BaLa2Rh (R-3m) by DFT (r2SCAN) → zz component of the Rh electric-field-gradient tensor in its principal axis system -2.38 ×10²¹ V/m², EFG asymmetry parameter η at the Rh site 0.00
double perovskite barium magnesium tungstate, O vacancy by r2SCAN with HSE06 band edges (remark: further charges may be stable) → trap depth E_c − E_t (+/0) 0.49 eV